Calculated properties

1. (010) magnesium orthotitanate surface (Pnma, no. 62): r²SCAN ionisation energy 5.90 eV
2. PdO2 (P-3m1), (0001) surface: r2SCAN+rVV10 ionisation energy 7.74 eV
3. Bi2OCl2F2 (P21/m), (001) surface: r2SCAN+rVV10 ionisation energy 7.90 eV
4. (010) phosphorus oxynitride surface (Pca2₁, no. 29): r2SCAN+D4 ionisation energy 10.36 eV
5. (110) chalcopyrite copper gallium telluride surface (I-42d, no. 122): r²SCAN ionisation energy 4.88 eV
6. (111) fluorite-type barium fluoride surface: r²SCAN ionisation energy 7.62 eV